V$_3$MoRu (space group C2/m) by r2SCAN -> principal EFG component V$_{zz}$ at the Mo site -0.30 ×10²¹ V/m², asymmetry parameter η of the Mo EFG tensor 0.75, magnitude of the Mo quadrupole coupling constant 0.160 MHz, highest nuclear quadrupole resonance frequency of molybdenum 0.044 MHz, principal EFG component V$_{zz}$ at the Ru site -1.63 ×10²¹ V/m², asymmetry parameter η of the Ru EFG tensor 0.10
Sr$_2$GaAlS$_5$ (space group Cmc2$_1$) by r2SCAN -> principal EFG component V$_{zz}$ at the Ga site 4.19 ×10²¹ V/m², asymmetry parameter η of the Ga EFG tensor 0.84, magnitude of the Ga quadrupole coupling constant 17.3 MHz, highest nuclear quadrupole resonance frequency of gallium 9.63 MHz, principal EFG component V$_{zz}$ at the Al site 0.85 ×10²¹ V/m², asymmetry parameter η of the Al EFG tensor 0.50
Hf2TiNi3PdAs4 (space group Pm) by r2SCAN -> principal EFG component V$_{zz}$ at the Ti site 3.07 ×10²¹ V/m², asymmetry parameter η of the Ti EFG tensor 0.91, magnitude of the Ti quadrupole coupling constant 18.3 MHz, highest nuclear quadrupole resonance frequency of titanium 3.58 MHz
SrRh$_4$B$_4$ (space group P4$_2$/n) by r2SCAN -> principal EFG component V$_{zz}$ at the Sr site 7.87 ×10²¹ V/m², asymmetry parameter η of the Sr EFG tensor 0.00, magnitude of the Sr quadrupole coupling constant 58.1 MHz, highest nuclear quadrupole resonance frequency of strontium 9.68 MHz, principal EFG component V$_{zz}$ at the Rh site 4.23 ×10²¹ V/m², asymmetry parameter η of the Rh EFG tensor 0.63
Hf$_2$NiAu$_3$Al$_2$ (space group P3m1) by r2SCAN -> principal EFG component V$_{zz}$ at the Ni site 3.28 ×10²¹ V/m², asymmetry parameter η of the Ni EFG tensor 0.00, magnitude of the Ni quadrupole coupling constant 12.8 MHz, highest nuclear quadrupole resonance frequency of nickel 6.42 MHz
Ca$_2$Ni$_7$ZnAs$_3$ (space group I$\bar{4}$m2) by r2SCAN -> principal EFG component V$_{zz}$ at the Ca site 0.86 ×10²¹ V/m², asymmetry parameter η of the Ca EFG tensor 0.03, magnitude of the Ca quadrupole coupling constant 0.853 MHz, highest nuclear quadrupole resonance frequency of calcium 0.183 MHz, principal EFG component V$_{zz}$ at the Zn site 0.77 ×10²¹ V/m², asymmetry parameter η of the Zn EFG tensor 0.00
CaAg12 (space group I4/mmm) by r2SCAN -> principal EFG component V$_{zz}$ at the Ca site -0.04 ×10²¹ V/m², asymmetry parameter η of the Ca EFG tensor 0.00, magnitude of the Ca quadrupole coupling constant 0.040 MHz, highest nuclear quadrupole resonance frequency of calcium 0.008 MHz
La$_3$Rh$_2$IrSn$_3$ (space group P$\bar{6}$2m) by r2SCAN -> principal EFG component V$_{zz}$ at the La site 9.29 ×10²¹ V/m², asymmetry parameter η of the La EFG tensor 0.47, magnitude of the La quadrupole coupling constant 46.3 MHz, highest nuclear quadrupole resonance frequency of lanthanum 9.69 MHz, principal EFG component V$_{zz}$ at the Rh site 15.8 ×10²¹ V/m², asymmetry parameter η of the Rh EFG tensor 0.00
Rb$_2$Cu$_2$PuS$_4$ (space group C2/m) by r2SCAN -> principal EFG component V$_{zz}$ at the Rb site -3.84 ×10²¹ V/m², asymmetry parameter η of the Rb EFG tensor 0.08, magnitude of the Rb quadrupole coupling constant 12.4 MHz, highest nuclear quadrupole resonance frequency of rubidium 6.20 MHz, principal EFG component V$_{zz}$ at the Cu site -1.05 ×10²¹ V/m², asymmetry parameter η of the Cu EFG tensor 0.60
Sr$_2$ScO$_3$I (space group P4/nmm) by r²SCAN+rVV10 -> principal EFG component V$_{zz}$ at the Sc site 5.49 ×10²¹ V/m², asymmetry parameter η of the Sc EFG tensor 0.00, magnitude of the Sc quadrupole coupling constant 29.2 MHz, highest nuclear quadrupole resonance frequency of scandium 6.26 MHz, principal EFG component V$_{zz}$ at the I site 5.87 ×10²¹ V/m², asymmetry parameter η of the I EFG tensor 0.00
InSb$_2$Se$_4$Cl (space group C2/m) by r²SCAN+rVV10 -> principal EFG component V$_{zz}$ at the In site -9.34 ×10²¹ V/m², asymmetry parameter η of the In EFG tensor 0.43, magnitude of the In quadrupole coupling constant 174 MHz, highest nuclear quadrupole resonance frequency of indium 28.6 MHz, principal EFG component V$_{zz}$ at the Cl site -7.82 ×10²¹ V/m², asymmetry parameter η of the Cl EFG tensor 0.66
Rh4InSb3 (space group Pm) by r2SCAN -> principal EFG component V$_{zz}$ at the In site 6.18 ×10²¹ V/m², asymmetry parameter η of the In EFG tensor 0.72, magnitude of the In quadrupole coupling constant 115 MHz, highest nuclear quadrupole resonance frequency of indium 18.4 MHz